Calculated properties

Compound; Symmetry; System; Method; Remark; Result
B13C2; R-3m; neutral B vacancy (next to 2 C), 30-atom cell; r2SCAN meta-GGA; -; DOS near EF (about ±0.4 eV) 0.131 states/eV per atom
beta-tin Si; I41/amd; substitutional Sb atom (Sb_{Si}), 1 out of 48; DFT (PBE); -; DOS near EF (about ±0.4 eV) 0.374 states/eV per atom
W2NbS4Se2; Cm; -; DFT (PBE); -; DOS near EF (about ±0.4 eV) 0.307 states/eV per atom
rhombohedral MgNi4S8; R-3m; -; DFT-LDA; doubtful; DOS near EF (about ±0.4 eV) 0.492 states/eV per atom
IrSi2; Fm-3m; -; r2SCAN meta-GGA; -; DOS near EF (about ±0.4 eV) 0.354 states/eV per atom
Mg2AgAu; Fm-3m; -; PW91; -; "DOS near EF (about ±0.4 eV) 0.283 states/eV per atom; mixing energy relative to MgAg and MgAu in the Pm-3m structure -17.83 meV per atom"
trigonal Nb3VSe4Te4; P3m1; I replacing Te (I_{Te}) (site 3 of 4), dopant: I, 25%; LDA (VWN); -; "DOS near EF (about ±0.4 eV) 0.631 states/eV per atom; spin polarization near EF -1.66 %; total spin moment ms of the cell 0.271 Bohr magnetons; largest on-site spin moment 0.250 Bohr magnetons"
orthorhombic CuSeS; Pca21; -; WC; -; DOS near EF (about ±0.4 eV) 0.559 states/eV per atom
L12-ordered CoNi3; -; neutral interstitial H (H_{i}), 32-atom supercell; r2SCAN meta-GGA; -; "DOS near EF (about ±0.4 eV) 1.227 states/eV per atom; spin polarization near EF -79.10 %; total spin moment ms of the cell 32.4 Bohr magnetons; largest on-site spin moment 1.998 Bohr magnetons"
tetragonal Hg2Ba4CoCuO8; I4/mmm; -; DFT (PBEsol); -; "DOS near EF (about ±0.4 eV) 0.383 states/eV per atom; spin polarization near EF -62.01 %; largest on-site spin moment 1.560 Bohr magnetons; mixing energy relative to HgBa2CuO4 and HgBa2CoO4 in the P4/mmm structure 12.46 meV per atom"
Fe2TeO6; P42/mnm; neutral F interstitial, 36-atom cell; r2SCAN meta-GGA; not the ground state; "DOS near EF (about ±0.4 eV) 0.136 states/eV per atom; spin polarization near EF -71.12 %; total spin moment ms of the cell 33 Bohr magnetons; largest on-site spin moment 3.942 Bohr magnetons"
rhombohedral RuNi; R-3m; biaxially strained by -0.8% in the (0001) plane ({111} in cubic notation); DFT (PBE); -; DOS near EF (about ±0.4 eV) 1.323 states/eV per atom
cubic Mg; Im-3m; -; DFT (PBE); -; "DOS near EF (about ±0.4 eV) 0.457 states/eV per atom; single-crystal elastic constant C11 32.20 GPa; single-crystal elastic constant C12 36.17 GPa; single-crystal elastic constant C44 35.20 GPa"
monoclinic CoPt3Si4; Pm; -; DFT (PBEsol); -; DOS near EF (about ±0.4 eV) 0.253 states/eV per atom
monoclinic WMoGeSi3; Cm; -; rVV10; -; DOS near EF (about ±0.4 eV) 0.159 states/eV per atom
PdSe2; Pa-3; -; DFT-LDA; -; DOS near EF (about ±0.4 eV) 0.566 states/eV per atom